Calculated properties

With PBEsol on HSE06 geometries, we obtain for Pt on Si's site next to interstitial O in diamond cubic Si (space group Fd-3m) (charge +1, spin 1/2, about Cs symmetry, nucleus: Pt with 4 Si at 2.33 to 2.37 Å, part of the defect and with the most spin) (remark: probably depends on the cell's size) a net spin on the atom (in its Voronoi cell) of 0.118 electrons.